Compound; System; Method; Remark; Result
clean W(110); "reaction MoF6 → MoF5* + F* at a full inhibitor layer of aniline (bound by aniline → C6H6N* + ½ H2; 2.0 per nm²), less one molecule per cell,, 1.48 nm² cell, gas at 10 Pa"; transition-state theory on rev-vdW-DF2//r2SCAN+rVV10; "not checked against measurements; from a constrained structure, not a true saddle; other bonds change too; with estimated vibrations"; "lg(r_net / s⁻¹) per site, competing pathways excluded, T = 250 °C 4.2; lg(r_net / s⁻¹) per site, competing pathways excluded, T = 400 °C 4.1; lg(r_net / s⁻¹) per site, competing pathways excluded, T = 550 °C 4.1"
clean Cu(111); "reaction [C6H6N]* + Ru(EtCp)2 → EtCp* + [C6H6N]Ru(EtCp) (Ru(EtCp)2 = bis(ethylcyclopentadienyl)ruthenium) at a full inhibitor layer of aniline (bound by aniline → C6H6N* + ½ H2; 5.4 per nm²), 1.48 nm² cell, gas at 10 Pa"; transition-state theory on optB88-vdW//r2SCAN+rVV10; "not checked against measurements; a surface atom is drawn up, over an unknown barrier; from a constrained structure, not a true saddle; the final products' energy is unknown; with estimated vibrations"; "lg(r_net / s⁻¹) per site, competing pathways excluded, T = 150 °C -25.9; lg(r_net / s⁻¹) per site, competing pathways excluded, T = 250 °C -21.1; lg(r_net / s⁻¹) per site, competing pathways excluded, T = 350 °C -17.7"
a-Si₃N₄ with 4.3 NH₂/nm² and 4.3 NH/nm²; "reaction N-H* + MoO2Cl2 → N-MoO2Cl* + HCl at a full inhibitor layer of pivalic acid (bound by tBuCOOH + NH2* → C5H9O2* + NH3; 3.4 per nm²), less one molecule per cell,, 1.16 nm² cell, gas at 10 Pa"; transition-state theory on rev-vdW-DF2//r2SCAN+rVV10; "not checked against measurements; its edge-sharing tetrahedra may be unusually reactive; one patch of a glass that a learned potential made; the slab has a lower form; with estimated vibrations"; "lg(r_net / s⁻¹) per site, competing pathways excluded, T = 250 °C -7.0; lg(r_net / s⁻¹) per site, competing pathways excluded, T = 400 °C -5.9; lg(r_net / s⁻¹) per site, competing pathways excluded, T = 550 °C -5.1"
amorphous SiO₂ surface with an OH density of 4.1 nm⁻²; "reaction O-H* + HfCp(OMe)3 → O-Hf(C5H5)(OMe)2* + MeOH (HfCp(OMe)3 = (cyclopentadienyl)trimethoxohafnium) at a full inhibitor layer of acetic acid (bound by AcOH + OH* → C2H3O2* + H2O; 3.4 per nm²), 1.45 nm² cell, gas at 10 Pa"; transition-state theory on optB88-vdW//r2SCAN+rVV10; "not checked against measurements; one patch of a glass that a learned potential made; the slab has a lower form; with estimated vibrations"; "lg(r_net / s⁻¹) per site, competing pathways excluded, T = 150 °C -0.6; lg(r_net / s⁻¹) per site, competing pathways excluded, T = 250 °C -1.7; lg(r_net / s⁻¹) per site, competing pathways excluded, T = 350 °C -2.4"
amorphous HfO2 with 6.7 OH per nm²; "reaction APTES → Si(OEt)2(C3H8N)* + OEt* (with further changes of bonds; APTES = (3-aminopropyl)triethoxysilane), 1.19 nm² cell, gas at 10 Pa"; transition-state theory on r2SCAN+rVV10; "this method missed its lab check on sticking probabilities; a lower path may exist; one patch of a glass that a learned potential made; other bonds change too; the product can fall back, so it assumes a further step that takes 1 s"; "lg(r_net / s⁻¹) per site, competing pathways excluded, T = 150 °C 1.1; lg(r_net / s⁻¹) per site, competing pathways excluded, T = 250 °C 2.9; lg(r_net / s⁻¹) per site, competing pathways excluded, T = 350 °C 2.3; lg(r_net / s⁻¹) per site, competing pathways excluded, T = 450 °C -0.3"
clean Ru(0001); "reaction RuO4 → RuO3* + O* at a full inhibitor layer of acetic acid (bound by AcOH → C2H3O2* + ½ H2; 7.6 per nm²), 1.57 nm² cell, gas at 10 Pa"; transition-state theory on r2SCAN+rVV10; "not checked against measurements; each molecule is taken to wait as the bound ion; no saddle was found; the adsorbed precursor is ionized, so this holds only at about one per cell; the inhibitors move aside, over an unknown barrier; the product can fall back, so it assumes a further step that takes 1 s; the products lie above the transition state; with estimated vibrations"; "lg(r_net / s⁻¹) per site, competing pathways excluded, T = 150 °C -11.2; lg(r_net / s⁻¹) per site, competing pathways excluded, T = 250 °C -10.5; lg(r_net / s⁻¹) per site, competing pathways excluded, T = 350 °C -10.9"
clean TiN(100) surface; "reaction [C6H6N]* + RuCp2 → C5H5* + [C6H6N]Ru(C5H5) (RuCp2 = bis(cyclopentadienyl)ruthenium) at a full inhibitor layer of aniline (bound by aniline → C6H6N* + ½ H2; 4.5 per nm²), less one molecule per cell,, 1.78 nm² cell, gas at 10 Pa"; transition-state theory on r2SCAN+rVV10; "not checked against measurements; from a constrained structure, not a true saddle; the final products' energy is unknown; with estimated vibrations"; "lg(r_net / s⁻¹) per site, competing pathways excluded, T = 150 °C -48.1; lg(r_net / s⁻¹) per site, competing pathways excluded, T = 250 °C -36.9; lg(r_net / s⁻¹) per site, competing pathways excluded, T = 350 °C -30.7"
amorphous TiO₂ surface with an OH density of 4.1 nm⁻²; "reaction [C2H5O]* + Ru(tmm)(CO)3 → [C2H5O]Ru(tmm)(CO)2* + CO (Ru(tmm)(CO)3 = tricarbonyl(trimethylenemethane)ruthenium) at a full inhibitor layer of ethanol (bound by EtOH + OH* → C2H5O* + H2O; 4.1 per nm²), less one molecule per cell,, 1.46 nm² cell, gas at 10 Pa"; transition-state theory on ωB97M-V//r2SCAN+rVV10; "not checked against measurements; an unconfirmed saddle; one patch of a glass that a learned potential made; with estimated vibrations"; "lg(r_net / s⁻¹) per site, competing pathways excluded, T = 150 °C -11.7; lg(r_net / s⁻¹) per site, competing pathways excluded, T = 250 °C -9.7; lg(r_net / s⁻¹) per site, competing pathways excluded, T = 350 °C -8.3"
amorphous Al₂O₃ surface with an OH density of 7.2 nm⁻²; "reaction O-[C3H9Si]* + AlMe3 → O-AlMe2* + [C3H9Si]Me (AlMe3 = trimethylaluminium) at a full inhibitor layer of (dimethylamino)trimethylsilane (bound by SiMe3(NMe2) + H* → SiC3H9* + C2H7N; 2.7 per nm²), 1.11 nm² cell, gas at 10 Pa"; transition-state theory on rev-vdW-DF2//r2SCAN+rVV10; "not checked against measurements; one patch of a glass that a learned potential made; the slab has a lower form; with estimated vibrations"; "lg(r_net / s⁻¹) per site, competing pathways excluded, T = 150 °C -11.2; lg(r_net / s⁻¹) per site, competing pathways excluded, T = 250 °C -9.5; lg(r_net / s⁻¹) per site, competing pathways excluded, T = 350 °C -8.3"